Simulation summary

NaInO2 (R-3m)
functional: HSE06
volume: 12.4 Å3/atom